Calculated properties

[r²SCAN+rVV10] Pb3SiO5 [P1, no. 1]: formation energy = -1.9 eV atom⁻¹